{"compound": "rhombohedral SnTiMg₂O₆", "space_group": "R3", "method": "rigid-ion Morse (force field)", "mean atomic volume [Å3/atom]": 11.0}